Simulation summary

[LDA (VWN)] PuZn₂ in Fd-3m: DOS near E_F (about ±0.2 eV) = 1.868 states/eV per atom, spin polarization near E_F = 73.05 %, largest on-site spin moment = 4.903 μB
[GGA-PBEsol] CaCu in Pm-3m, on the lattice of CaZn: DOS near E_F (about ±0.2 eV) = 0.806 states/eV per atom, Fermi velocity averaged over the Fermi surface = 5.724 10⁵ m/s, shear modulus (VRH average) = 17.44 GPa, aggregate Young's modulus Y (VRH) = 43.36 GPa, elastic tensor component C11 = 50.83 GPa, elastic tensor component C12 = 16.81 GPa
[HLE16] V₂CoIrSi₂ in P-4m2, +2% axial strain along [110] at fixed cross-section (remark: doubtful: the gap is so narrow that the bands may be crossed or inverted): calculated direct gap E_g,dir = 0.140 eV
[GGA-PBEsol] CsLaO₂ in R-3m: E_form = -2.6 eV/atom